Computed values

| Compound | System | Theory | Remark | Result |
|---|---|---|---|---|
| α-cristobalite SiO₂(101) surface with 4.9 single silanol groups per nm² | band of the bend of OH bonded to Hf and Si (one mode per cell) at the reacting site after the step O-HfI3* + H2S → O-HfI2(SH)* + HI (earlier: HfI4 binds at O-H and loses I as HI), cell covering 1.6 square nanometres | rev-vdW-DF2 | not checked against measurements; the product may have lower forms | integrated IR absorption intensity per cell, polarised along the surface normal 140 km/mol |
| a-InGaZnO₄ cooled at a rate of 270 × 10¹² K/s | In atom (bonded to 6 O; 3.53 Å from the defect) (the higher in shift of 2 such) at an O vacancy with one H 2.7 Å away (charge -1; as H on metal; the missing O was bonded to 1 In, 1 Ga and 1 Zn; the metals nearest to the vacant site are In at 1.3 Å, Ga at 1.6 Å, Zn at 2.7 Å, In at 3.1 Å and Ga at 3.4 Å) | DFT (r2SCAN) | not checked against measurements; a learned potential made the glass; metals trap two of the electrons, and in HSE06 such forms are almost never as stable as charge +1; without the cell's charged background, about 0.2 eV higher per unit of positive charge; with the core hole its sign may differ | initial-state contribution to the In 1s binding energy shift from the average over In atoms in the defect-free film 0.39 eV; defect-induced initial-state shift in the In 1s binding energy of the same atom 0.19 eV |